Simulation summary

PET-OMat-S (machine-learned potential) predicts that In<sub>2</sub>LuNi (Cmcm, orthorhombic) has a bulk modulus of 83 GPa. SevenNet-l3i5 (machine-learned potential) gives Al<sub>3</sub>CoMo<sub>2</sub> (R-3m, rhombohedral) a bulk modulus of 230 GPa.